Compound	Case	Method	Remark	Result
Si vacancy (V_Si) near the SiO2/4H-SiC(11-20) interface	3.8 Å past interface 1 into 4H-SiC, position bonded to 4 carbon atoms	hybrid DFT (HSE06)	one site in one model	total spin magnetisation in charge state -2 2 Bohr magnetons; R_min(C-C) across the vacancy (charge -2) 3.31 Å; Hirshfeld spin on the main spin-bearing atom, C, q = -2 0.54 Bohr magnetons
V_O near the orthorhombic Hf0.5Zr0.5O2(100)/amorphous Al2O3 interface	at a depth of 5.1 Å in amorphous Al2O3 from interface 1, 3-fold coordinated by Al	hybrid DFT (HSE06)	one site in one model	total spin magnetisation in charge state +1 1 Bohr magnetons; R_min(Al-Al) across the vacancy (charge +1) 3.09 Å; Hirshfeld spin on the main spin-bearing atom, Al, q = +1 0.38 Bohr magnetons
one He atom on free-standing graphene with a four-atom hole (one C and its three neighbours)	at the maximum of the minimum-energy path through the sheet	RPBE-D3(0) on r2SCAN+rVV10 geometries	the spin state depends on the k-mesh	net magnetic moment 0.38 Bohr magnetons
Ga vacancy (V_Ga) near the heterojunction of pseudomorphic Al0.25Ga0.75N with GaN(0001)	6.1 Å into the Al0.25Ga0.75N from interface 2, the N-face (000-1) of GaN against Al0.25Ga0.75N, site bonded to 4 N	hybrid DFT (HSE06)	one site in one model; the defect moves or rebonds away from this site	total spin magnetisation in charge state +2 1 Bohr magnetons; R_min(N-N) across the vacancy (charge +2) 1.43 Å; Hirshfeld spin on the main spin-bearing atom, N, q = +2 0.59 Bohr magnetons
In vacancy close to the interface between Al2O3 and the cation-terminated (001) surface of In0.5Ga0.5As	6.4 Å into the In0.5Ga0.5As from interface 2, the lower cation-terminated (001) face of In0.5Ga0.5As against Al2O3, at a site bonded to 4 As	hybrid DFT (HSE06)	one site in one model	total spin magnetisation in charge state -2 1 Bohr magnetons; R_min(As-As) across the vacancy (charge -2) 3.38 Å; Hirshfeld spin on the main spin-bearing atom, As, q = -2 0.45 Bohr magnetons
V_O near the GeO2/Ge(110) interface	at a depth of 4.4 Å in amorphous GeO2 from interface 1, 2-fold coordinated by Ge	hybrid DFT (HSE06)	one site in one model	total spin magnetisation in charge state +2 0.00 Bohr magnetons; R_min(Ge-Ge) across the vacancy (charge +2) 5.48 Å
W on Si's site near the interface of SiO2 on Si3N4	1.2 Å into the amorphous SiO2 from interface 2, at a site bonded to 1 N + 3 O	hybrid DFT (HSE06)	one site in one model	total spin magnetisation in charge state -2 0.00 Bohr magnetons; W–N bond length, the shortest bond of the W atom, in charge state -2 1.721 Å; intrinsic atomic orbital (IAO) partial charge of W in charge state -2 1.49 e
F-decorated V_N near the interface between Si3N4 and the polar Al0.25Ga0.75N surfaces	3.9 Å from interface 1 on the Al0.25Ga0.75N side, metal-face Al0.25Ga0.75N(0001) in contact with Si3N4	hybrid DFT (HSE06)	one site in one model	total spin magnetisation in charge state +1 1 Bohr magnetons; F–Ga bond length, the shortest bond of the F atom, in charge state +1 2.012 Å; intrinsic atomic orbital (IAO) partial charge of F in charge state +1 -0.42 e; Hirshfeld spin on the main spin-bearing atom, Ga, q = +1 0.36 Bohr magnetons
H-decorated V_N near the interface between Al2O3 and Al0.25Ga0.75N(0001)	1.5 Å inside Al0.25Ga0.75N from interface 1, Al2O3/Al0.25Ga0.75N on the (0001) Ga face	hybrid DFT (HSE06)	one site in one model; its depth differs with its charge	total spin magnetisation in charge state -1 1 Bohr magnetons; H–Ga bond length, the shortest bond of the H atom, in charge state -1 1.683 Å; intrinsic atomic orbital (IAO) partial charge of H in charge state -1 -0.23 e; Hirshfeld spin on the main spin-bearing atom, Ga, q = -1 0.27 Bohr magnetons
one N2 molecule on free-standing monolayer 1H-WS2 with two S vacancies, one in each face and as close as they can be	dissociated and chemisorbed	r2SCAN+rVV10	one such state, which may not be the lowest	net magnetic moment 0.00 Bohr magnetons
threefold-coordinated Ge defect (bonded to three Ge) to which Cl is added, near the interface of Al2O3 on (001)-oriented Ge	0.3 Å deep in Ge, interface 1, top Al2O3/Ge(001) interface	hybrid DFT (HSE06)	one site in one model; the passivant also bonds to other atoms	total spin magnetisation in charge state 0 0.00 Bohr magnetons; Cl–Ge bond length, the shortest bond of the Cl atom, in charge state 0 2.237 Å; intrinsic atomic orbital (IAO) partial charge of Cl in charge state 0 -0.16 e
interface-adjacent O interstitial in the HfO2/GaN(0001) heterostructure	1.0 Å into the amorphous HfO2 from interface 1, the Ga face, (0001), of GaN against HfO2, bonded to 2 Ga + 1 N at charge +2, bonded to 1 Ga + 2 Hf at charge -2	hybrid DFT (HSE06)	one site in one model; the defect moves or rebonds away from this site	total spin magnetisation in charge state 0 0.00 Bohr magnetons; O–Ga bond length, the shortest bond of the O atom, in charge state 0 1.871 Å; intrinsic atomic orbital (IAO) partial charge of O in charge state 0 -0.77 e
Si-site Ga near the a-SiO2/a-InGaZnO4 interface	at a depth of 0.1 Å in amorphous SiO2 from interface 1, 4-fold coordinated by O	hybrid DFT (HSE06)	one site in one model	total spin magnetisation in charge state -1 0.00 Bohr magnetons; Ga–O bond length, the shortest bond of the Ga atom, in charge state -1 1.781 Å; intrinsic atomic orbital (IAO) partial charge of Ga in charge state -1 1.11 e
In_P point defect near the Al2O3/In-terminated InP(001) heterointerface	4.7 Å into the InP from interface 2, the lower cation-terminated (001) face of InP against Al2O3, at a site bonded to 4 In	hybrid DFT (HSE06)	one site in one model	total spin magnetisation in charge state -2 0.00 Bohr magnetons; shortest interatomic distance from the In atom to a bonded neighbor, In, charge state -2 2.643 Å; intrinsic atomic orbital (IAO) partial charge of In in charge state -2 -0.41 e
one Br atom on free-standing graphene with a six-atom hole (one ring)	where it lands	RPBE-D3(0) on r2SCAN+rVV10 geometries	-	net magnetic moment 1 Bohr magnetons; maximum magnitude of an atomic moment opposed to the main moment, PAW-sphere integrated 0.50 Bohr magnetons; magnitude of the largest atomic moment in its PAW sphere 0.51 Bohr magnetons
V_O + N near the interface of a-ZrO2 on a-Al2O3	at a depth of 0.1 Å in amorphous Al2O3 from interface 1	hybrid DFT (HSE06)	one site in one model; the defect moves or rebonds away from this site; its depth differs with its charge	total spin magnetisation in charge state +5 0.00 Bohr magnetons; N–O bond length, the shortest bond of the N atom, in charge state +5 1.192 Å; intrinsic atomic orbital (IAO) partial charge of N in charge state +5 0.36 e
C on O's site with added H near the interface of amorphous Al2O3 on amorphous In3GaZn2O8	0.3 Å into the amorphous Al2O3 from interface 1	hybrid DFT (HSE06)	one site in one model; its depth differs with its charge	total spin magnetisation in charge state +1 0.00 Bohr magnetons
Ni interstitial defect in hydrogenated amorphous silicon nitride with excess Si (SiN:H, 13 at.% H)	charge state q = +1, lowest-energy site per supercell, averaged over supercells	DFT (r2SCAN)	the glass is a bond-switching model	total spin magnetic moment 1 Bohr magnetons
O vacancy near the interface of a HfO2 and SiO2 bilayer on Si(110), HfO2 outermost	1.9 Å past interface 1, in the a-SiO2 film covering the top (110) face of Si, site's bonded neighbours: 2 Si	hybrid DFT (HSE06)	one site in one model	total spin magnetisation in charge state +1 1 Bohr magnetons; R_min(Si-Si) across the vacancy (charge +1) 3.95 Å; Hirshfeld spin on the main spin-bearing atom, Si, q = +1 0.52 Bohr magnetons
an O vacancy near the interface of amorphous Al2O3 on SnO(001)	0.8 Å into the amorphous Al2O3 from interface 2, at a site bonded to 2 Al	HSE06+D3(BJ)	one site in one model	total spin magnetisation in charge state +1 1 Bohr magnetons; R_min(Al-Al) across the vacancy (charge +1) 3.09 Å; Hirshfeld spin on the main spin-bearing atom, Al, q = +1 0.37 Bohr magnetons
near-interface oxygen vacancy in the a-HfO2/a-SiO2 stack with 2 La substituted for 2 Hf next to the vacancy	at a depth of 1.2 Å in amorphous HfO2 from interface 1	hybrid DFT (HSE06)	one site in one model	total spin magnetisation in charge state 0 0.00 Bohr magnetons
O vacancy near the interface of a Hf0.5Zr0.5O2 and SiO2 bilayer on Si(001), Hf0.5Zr0.5O2 outermost	2.1 Å into the amorphous SiO2 from interface 2, the first interface of SiO2 with Hf0.5Zr0.5O2, at a site bonded to 2 Si	hybrid DFT (HSE06)	one site in one model	total spin magnetisation in charge state +2 0.00 Bohr magnetons; R_min(Si-Si) across the vacancy (charge +2) 4.66 Å
vacant O site near the amorphous HfO2/monolayer MoS2 interface	at a depth of 5.0 Å in amorphous HfO2 from interface 2, 3-fold coordinated by Hf	HSE06+D3(BJ)	one site in one model; the defect moves or rebonds away from this site	total spin magnetisation in charge state +2 0.00 Bohr magnetons; R_min(Hf-Hf) across the vacancy (charge +2) 3.41 Å
free-standing 1T-HfS2 monolayer with In at the S site	-	hybrid DFT (HSE06)	a carrier spreads over the cell; such sites, shapes and spins missed their lab check	net spin magnetic moment (q = 0) 1 Bohr magnetons; separation between the In atom and its closest neighbour, Hf, for q = 0 3.59 Å; q_Bader(In), charge state 0 0.38 e
single N atom with free-standing graphene containing one Stone-Wales defect	at the landing position	HSE06-D3(BJ) on r2SCAN+rVV10 geometries	bonds of the sheet break open	net magnetic moment 1 Bohr magnetons
an O vacancy with added NH near the interface of HfO2 on Si(001)	0.3 Å into the amorphous HfO2 from interface 1, the upper (001) face of Si against HfO2	hybrid DFT (HSE06)	one site in one model	total spin magnetisation in charge state 0 0.00 Bohr magnetons
an O vacancy with added H and F near the interface of amorphous HfO2 on amorphous InGaZnO4	5.7 Å into the amorphous HfO2 from interface 1	hybrid DFT (HSE06)	one site in one model	total spin magnetisation in charge state 0 0.00 Bohr magnetons
nitrogen substituting for oxygen together with added fluorine near the amorphous HfO2/amorphous In2O3 interface	at a depth of 2.3 Å in amorphous In2O3 from interface 1	hybrid DFT (HSE06)	one site in one model	total spin magnetisation in charge state +4 0.00 Bohr magnetons
oxygen vacancy with added NH near the interface of amorphous SiO2 on β-Ga2O3(-201)	site 1.0 Å deep in the β-Ga2O3 layer from interface 1	hybrid DFT (HSE06)	one site in one model; the passivant doesn't stay bonded at the defect	total spin magnetisation in charge state +5 1 Bohr magnetons; Hirshfeld spin on the main spin-bearing atom, N, q = +5 0.64 Bohr magnetons
O-vacancy defect near the interface between SiO2 and GaN(1-100)	at a depth of 2.3 Å in amorphous SiO2 from interface 1, 2-fold coordinated by Si	hybrid DFT (HSE06)	one site in one model	total spin magnetisation in charge state +1 1 Bohr magnetons; R_min(Si-Si) across the vacancy (charge +1) 4.00 Å; Hirshfeld spin on the main spin-bearing atom, Si, q = +1 0.63 Bohr magnetons
H-decorated V_N near the interface between Al2O3 and GaN(0001)	4.1 Å inside GaN from interface 1, Al2O3/GaN on the (0001) Ga face	hybrid DFT (HSE06)	one site in one model; the passivant doesn't stay bonded at the defect; its depth differs with its charge	total spin magnetisation in charge state +4 0.00 Bohr magnetons; H–N bond length, the shortest bond of the H atom, in charge state +4 1.014 Å; intrinsic atomic orbital (IAO) partial charge of H in charge state +4 0.28 e
an O vacancy with added N near the interface of amorphous Al2O3 on ZnO(11-20)	0.5 Å into the ZnO from interface 1	hybrid DFT (HSE06)	one site in one model	total spin magnetisation in charge state 0 1 Bohr magnetons; N–Al bond length, the shortest bond of the N atom, in charge state 0 1.898 Å; intrinsic atomic orbital (IAO) partial charge of N in charge state 0 -1.17 e; Hirshfeld spin on the main spin-bearing atom, N, q = 0 0.67 Bohr magnetons